Simulation summary

Calculations on the point defect Hf_Pt^× in HfNiPtZn (I-4m2) (32-atom cell) with SG4 yield a density of states within about 0.4 eV of the Fermi energy of 0.538 states/eV per atom.
Calculations on a neutral Al-on-In antisite in Zr2InAl (P4/mmm) (32-atom cell) with vdW-DF (remark: doubtful: the average over energy may be far from the value at the Fermi level itself, and can even change the other way) yield a density of states within about 0.4 eV of the Fermi energy of 0.684 states/eV per atom.
Calculations on the point defect Pd_Ag in AgGaSc (P-6m2) (16.7% Pd) with DFT-PBEsol yield a density of states within about 0.4 eV of the Fermi energy of 0.629 states/eV per atom.
Calculations on Sb substituting for Si in TiRuSi (Pnma) (25% Sb) with DFT-PBEsol yield a density of states within about 0.4 eV of the Fermi energy of 0.606 states/eV per atom.
With DFT-HSE06, we obtain for the point defect Sb_Ge in CaGe2P2 (R-3m) (1 in 14) a density of states within about 0.4 eV of the Fermi energy of 0.154 states/eV per atom.
Calculations on Ti substituting for Si (10-fold site) in Nb5Si3 (Fmmm) (1 in 12) with DFT-HSE06 yield a density of states within about 0.4 eV of the Fermi energy of 0.340 states/eV per atom.
Calculations on a neutral Ti vacancy (site 6 of 6) in Ti6RuCu5 (P4mm) (48-atom cell) with vdW-DF2 yield a density of states within about 0.4 eV of the Fermi energy of 0.736 states/eV per atom.
With DFT-HSE06, we obtain for NiCu5Al4 (P3m1) (remark: doubtful: the cells may be in different spin or electronic states, so their differences needn't come from the stated change) a density of states within about 0.4 eV of the Fermi energy of 0.330 states/eV per atom.
With OFR2, we obtain for S substituting for P in TaRhP (Pnma) (1 in 8) a density of states within about 0.4 eV of the Fermi energy of 0.539 states/eV per atom.
Calculations on the point defect Zn_Ni in L10 NiPt (1 in 16) with r2SCAN+rVV10 yield a density of states within about 0.4 eV of the Fermi energy of 0.991 states/eV per atom, a spin polarization ratio near the Fermi energy of -59.19 %, a net magnetic moment of the simulation cell (spin only) of 19.48 μ_B and a max. atomic spin moment m_s of 1.025 μ_B.
Calculations on the point defect Vac_Sc^× in B1 scandium mononitride (32-atom cell) with DFT-PBEsol yield a density of states within about 0.4 eV of the Fermi energy of 0.260 states/eV per atom.
Calculations on BaPt2Zn2 (I4/mmm) with r2SCAN+SOC yield a density of states within about 0.4 eV of the Fermi energy of 0.367 states/eV per atom.
With r2SCAN+SOC, we obtain for the point defect C_N (site 6 of 6) in HfN6TiZr4 (P4mm) (1 in 24) a density of states within about 0.4 eV of the Fermi energy of 0.341 states/eV per atom.
Calculations on a neutral Si-on-C antisite (site 2 of 2) in Ge2Si3C3 (Amm2) (32-atom cell) with DFT-r2SCAN yield a density of states within about 0.4 eV of the Fermi energy of 0.101 states/eV per atom.
Calculations on the point defect Ta_Ti (5-fold site) in P3Ti5 (P6_3/mcm) (1 in 20) with DFT (LDA) yield a density of states within about 0.4 eV of the Fermi energy of 0.871 states/eV per atom.
With r2SCAN+SOC, we obtain for MgSc4Zr (P4/mmm) a density of states within about 0.4 eV of the Fermi energy of 1.365 states/eV per atom.
Calculations on AgIn2Yb (Cmcm) with AM05 yield a density of states within about 0.4 eV of the Fermi energy of 0.353 states/eV per atom.
Calculations on Hf3TiV6Mo4 (Cm) with DFT-HSE06 yield a density of states within about 0.4 eV of the Fermi energy of 0.871 states/eV per atom.
Calculations on Ge2Ni4Si2Zr3 (Cm) with SG4 yield a density of states within about 0.4 eV of the Fermi energy of 0.427 states/eV per atom and an alloy formation enthalpy from the Immm parent compounds Zr3Ni4Ge4 and Zr3Ni4Si4 of 0.392 meV per atom.
Calculations on the point defect Ga_Al in Ag6Al2La (P4/mmm) (1 in 8) with DFT-HSE06 yield a density of states within about 0.4 eV of the Fermi energy of 0.367 states/eV per atom.
Calculations on F substituting for C (site 2 of 2) in Ta4AlC3 (P63/mmc) (4.17% F) with optB88-vdW yield a density of states within about 0.4 eV of the Fermi energy of 0.318 states/eV per atom.
Calculations on the point defect Vac_Au^× in Ag7AlAu3 (P3) (33-atom cell) with DFT-r2SCAN yield a density of states within about 0.4 eV of the Fermi energy of 0.276 states/eV per atom.
Calculations on the point defect Va_Pd^× in PdRuV6 (Pm-3) (32-atom cell) with DFT-r2SCAN yield a density of states within about 0.4 eV of the Fermi energy of 0.989 states/eV per atom.
With DFT-HSE06, we obtain for the point defect Sn_Zn (next to 2 Ga and 1 Zn) in GaHf2Zn3 (Pmm2) (1 in 18) a density of states within about 0.4 eV of the Fermi energy of 0.323 states/eV per atom.